Computed values

| Formula | System | Functional | Force pulling the MoBr back (at 16.39 fs) [eV/Å] | Force pulling the MoBr back (at 34.19 fs) [eV/Å] | Force pulling the MoBr back (at 53.6 fs) [eV/Å] | Force pulling the MoBr back (at 75.13 fs) [eV/Å] | Force pulling the MoBr back (at 99.18 fs) [eV/Å] | Force pulling the MoBr back (at 130.12 fs) [eV/Å] |
|---|---|---|---|---|---|---|---|---|
| initially clean Mo(110) with 3.6 Br atoms added per nm² | recoil ejection of MoBr from the surface, MoBr incl. shared ligands, outward surface-normal recoil of 9.744 eV (one trajectory), 10 Mo-Mo and 2 Br-Mo surface bonds, Mo 2.07 Å below the top atom, 0.84 nm² cell, 0 K | r²SCAN molecular dynamics | 3.26 | 3.53 | 2.88 | 2.29 | 2.22 | 1.96 |